DFT results

Crystal  Case  Theory  Remark  Areal density of contacts between nitrogen in the film and rhodium in the electrode [per nm²]  Shortest contact distance between film N and electrode Rh atoms [Å]  Average length of interfacial contacts between N atoms of the film and Rh atoms of the electrode [Å]  Areal density of contacts between gallium in the film and rhodium in the electrode [per nm²]  Shortest contact distance between film Ga and electrode Rh atoms [Å]  Average length of interfacial contacts between Ga atoms of the film and Rh atoms of the electrode [Å]
shorted thin-film capacitor of wurtzite-structured Ga₀.₆₇Sc₀.₃₃N(0001) with Rh-terminated RhAl(001) as top and bottom electrodes  8 cation planes thick, ordered alloy with zigzag chains of the rarer cation, CsCl-type RhAl strained to fit the film, abrupt single-domain model, at the interface that the polarization points toward  r²SCAN+rVV10  not checked against measurements  2.3  2.40  2.40  21.1  2.53  2.73